First-principles data

compound; space group; case; functional; isomer shift against CaSnO3 or SnO2 (Sn) [mm/s]; quadrupole splitting (Sn) [mm/s]; field gradient Vzz (Sn) [×10²¹ V/m²]; field gradient's asymmetry (Sn)
YNi5Sn2; Immm; 119Sn Mössbauer spectrum; DFT (r2SCAN); 1.68; 0.98; -11.2; 0.59